Formula & Symmetry & System & Functional & Result \\
\hline
β-PbF$_2$ (111) surface & - & top Pb atom (originally bonded to 7 F) carrying 2 HCOO (the surface has 2 F fewer), surface unit cell of 1.35 nm² & r2SCAN+rVV10 & QTAIM charge of the Pb atom 1.58 e; Σq_Bader over the ligands -1.63 e; outward displacement of the Pb atom -0.16 Å; minimum Pb-surface bond length 2.35 Å; remaining back-bond count of the Pb atom to the surface 4 \\
rhombohedral yttrium oxyfluoride & - & Pb-for-Y substitution & r2SCAN meta-GGA & Bader charge of the Pb atom in charge state +1 2.18 e; Bader charge of the Pb atom in charge state -1 1.45 e \\
wurtzite cadmium sulfide & P6$_3$mc & Pb-for-Cd substitution & r2SCAN+rVV10 & Bader charge of the Pb atom in charge state +2 1.29 e; Bader charge of the Pb atom in charge state +1 1.12 e; Bader charge of the Pb atom in charge state 0 1.04 e \\